DFT results

formula & symmetry & case & theory & remark & result \\
\hline
4H-SiC & P6$_{3}$mc, No. 186 & magnesium–fluorine defect pair ($\mathrm{Mg_{Si}}$–$\mathrm{F_{i}}$), 4H polytype, charge +1, spin 1, on the quasi-cubic site of Si, about Cs symmetry, nucleus: C with 4 Si at 1.88 to 1.90 Å, 2.82 Å from the atom with the most spin, mean of 2 alike & PBEsol on HSE06 geometries & - & ¹³C isotropic hyperfine parameter a$_{iso}$ 4.77 MHz; ¹³C anisotropic hyperfine parameter b (A∥ = a + 2b) 3.51 MHz; site spin magnetisation (Voronoi-cell integration) 0.064 electrons \\
cubic diamond (C) & - & tungsten on a lattice site ($\mathrm{W_{C}}$), charge +1, spin 1/2, about D2d symmetry, nucleus: C with 3 C at 1.50 to 1.52 Å and 1 W at 1.86 Å, 1.86 Å from the atom with the most spin, mean of 4 alike & r²SCAN on HSE06 geometries & in a test radical the isotropic part was over 25% off the all-electron value & ¹³C isotropic hyperfine parameter a$_{iso}$ -12.7 MHz; ¹³C anisotropic hyperfine parameter b (A∥ = a + 2b) -0.81 MHz \\